DFT results

compound; symmetry; case; theory; film RI at 532 nm; Im(ñ) of the film at 532 nm
orthorhombic ZnB2Se4; Pban; gap: G0W0, wavelength: 532, pitch: 239, height: 266; r2SCAN+rVV10 with the gap of G₀W₀@r2SCAN, with independent particles; 2.32; 0.00
monoclinic NbTa3Tl2O11; C2/c; gap: G0W0, wavelength: 532, pitch: 239, height: 266; r2SCAN with the gap of G₀W₀@r2SCAN, with independent particles; 2.50; 0.00